ωB97X-D3(BJ) gives gaseous HfCl4(SMe2) (name: tetrachloro(dimethyl sulfide)hafnium) a largest Cl–Hf–S bond angle of 176 °.
transition-state theory on HSE06-D3(BJ)//r2SCAN+rVV10 (no better than guessing on published processes) gives the initial uptake of MoCl5 after the inhibitor acetylacetone (enol) (100 Pa; a full layer wherever it stays) on wurtzite CoO(0001) with 5.7 bridging OH per nm² (a model of cobalt's native oxide) versus amorphous SiO2 with 4.1 OH per nm² (at 10 Pa precursor) (remark: r2SCAN+rVV10 missed its lab check on sticking probabilities; first steps on ideal surfaces, not a film's selectivity; one patch of a glass that a learned potential made; the slab has a lower form; this approach missed its lab check on selectivity; uptake on SiO2 may be too low; uptake on oxidised Co may be too high) a log10 of the uptake rate on oxidised Co over that on SiO2 at 250 °C of 0.3, a log10 of the uptake rate on oxidised Co over that on SiO2 at 400 °C of 1.1 and a log10 of the uptake rate on oxidised Co over that on SiO2 at 550 °C of 1.6.
CCSD(T)//PBE0-D3(BJ) predicts that the gas-phase reaction InMe2(OiPr) → InHMe2 + Me2CO (remark: not checked against measurements) has a ΔH^‡(298 K), single step of 103.5 kJ mol⁻¹.
PBEsol on HSE06 geometries gives Ga on Zn's site next to Zn on Ga's site in InGaZnO4 (space group P2/m) (Ga and Zn ordered in rows, charge +1, spin 1/2, about C1 symmetry, nucleus: Ga with 5 O at 1.88 to 2.01 Å, 1.95 Å from the atom with the most spin) (remark: the isotropic part lacks core polarization) an A_iso(⁶⁹Ga) of -44.9 MHz and a dipolar hyperfine coupling T(⁶⁹Ga) (A∥ = A_iso + 2T) of -0.28 MHz.
r2SCAN on HSE06 geometries gives the hydrogen-iron pair (H_i–Fe_i) in Si (charge +2, spin 3/2, about Cs symmetry, nucleus: Si with 4 Si at 2.34 to 2.36 Å, 4.79 Å from the atom with the most spin, mean of 2 alike) a Voronoi atomic spin population ρ of 0.019 electrons.
HSE06 (partly with r2SCAN force constants) + T-matrix and Boltzmann transport predicts that O on As's site in zinc-blende GaAs (space group F-43m) (charge -1, O relaxed off the site, no free-carrier scattering) (remark: the same calculation in r2SCAN missed its lab check on dopants that give free carriers; the defect's scattering is probably a little low; from a small supercell, whose images affect the defect strongly) has a lattice contribution to the thermal conductivity at 300 K with 1 × 10¹⁷ defects per cm³ of 45.9 W/(m K), a lattice thermal conductivity at 300 K for a defect concentration of 1 × 10¹⁸ cm⁻³ of 44.0 W/(m K), a κL at 300 K with 1 × 10¹⁹ defects/cm³ of 34.3 W/(m K), a κL at 300 K with 1 × 10²⁰ defects/cm³ of 15.4 W/(m K) and a lattice thermal conductivity κL (300 K, 1e21 defects/cm³) of 4.39 W/(m K).
r2SCAN-D4//ωB97X-D3(BJ) gives the gas-phase dissociation MoCl(PMe3)2 → Mo(PMe3)2 + Cl (remark: not checked against measurements) a bond dissociation energy (BDE) at 0 K of 5.23 eV.
TASK gives substitutional tin (Sn_Zn) near the interface in an amorphous Al2O3-on-InGaZn4O7 stack, both layers amorphous (z = 0.3 Å into amorphous InGaZn4O7, with z = 0 at interface 1) (remark: one site in one model; the glass itself may hold the carrier; the same calculation in HSE06 missed its lab check) a Fermi level above the amorphous InGaZn4O7 VBM at which charge states +2 and 0 have equal formation energy of 1.84 eV.